Simulation summary

formula	space group	system	functional	remark	theoretical energy gap [eV]	experiment
AlGa3S4Br4	Cm	constrained to the AlGa3S4I4 lattice	GW (G₀W₀@r²SCAN)	-	4.74	-
Ti4Mo3	Cm	(010) in-plane biaxial strain of -1%	DFT-HSE06	-	0.00	-
MoCo2Pt	I4/mmm	at 5 GPa	TPSS	-	0.00	-
Hg6S2SeTe3	P3m1	constrained to the Cd6S2SeTe3 lattice	DFT-HSE06	-	0.00	-
NaCdI3	R-3	(0001) in-plane biaxial strain of -1%	DFT-r2SCAN	-	2.90	-
Ti3GaC	Pm-3m	(001) in-plane biaxial strain of -3%	HSEsol+SOC	-	0.00	-
NaIn2Br3	Immm	-	DFT-HSE06	-	2.32	-
Y3IrAl3SnGe	P-6	+1.5% strain applied along the [11-20] axis	DFT-HSE06	-	0.00	-
Ti2Al	Cmcm	-	DFT-r2SCAN	-	0.00	-
CuMo7	P4/mmm	-	r²SCAN-L	-	0.00	-
SrGeCl6	Fm-3m	-	DFT-HSE06	-	3.00	-
Zr4N4BrClI2	Ama2	-	rev-vdW-DF2	-	1.38	-
Al4SnSiTe2	I-4	(001) in-plane biaxial strain of +1%	DFT-r2SCAN	-	1.26	-
sodium chloride (NaCl)	R3m	(11-20) in-plane biaxial strain of -1.5%	DFT-HSE06	-	6.20	unstrained NaCl (NaCl type, Fm-3m): band gap 8.5 eV
Be2HgZnS4	Cm	-	DFT-PBEsol	-	1.71	-
Cd5HgSe3Te3	P3m1	-	DFT-HSE06	-	0.67	-
ScZnAlSn	Pmmm	-	DFT-HSE06	-	0.00	-
C2N2S3	Pnma	constrained to the C2N2Se3 lattice	evGW@r²SCAN	-	5.96	-
MnAlSbS	R3m	-	DFT-HSE06	not the ground state	1.26	-
MoNi5	P-62m	-	PBEsol+SOC	-	0.00	-
Pt3Cu2	R-3m	at 5 gigapascals	DFT-HSE06	-	0.00	-
B6As5Sb	Pm	-	DFT-HSE06	-	1.54	-
InGaO3	Cmc2_1	(010) in-plane biaxial strain of -1%	DFT (LDA)	-	1.77	unstrained InGaO3 (β-Ga2O3 type, C2/m): band gap 3.3 eV (approximate)
Pd9Ni2Se	P4/mmm	-	SOGGA11	-	0.00	-
Y2S3	P21/m	-	DD-r²SCANH	-	2.82	Y2S3 (monoclinic, P21/m): band gap 2.58 eV
CrMoFe2As4	Pm	-	DFT-HSE06	-	0.00	-
Nb3V	Cmcm	-2% strain applied along the [001] axis	DFT-r2SCAN	-	0.00	-
BaTi2ZrO6	P4/mmm	-	DFT (LDA)	-	0.00	-
Ta2Ni3PdAu2	C222	-	vdW-DF2	-	0.00	-
Lu3NiGa2In3	P-62m	-	DFT-r2SCAN	-	0.00	-
BaCaAg2Te2F2	P4mm	-	GW (G₀W₀@PBEsol)	-	2.18	-
SnC2N2Se2	P-1	constrained to the SnC2N2S2 lattice	DFT-HSE06	-	2.76	-